Calculations on CGeNbSn in P3m1 with DFT-PBE yield a density of states N(E) averaged over approximately E$_{F}$ ± 0.2 eV of 0.667 states/eV per atom and a mean Fermi velocity ⟨v$_{F}$⟩ of 3.764 10⁵ m/s.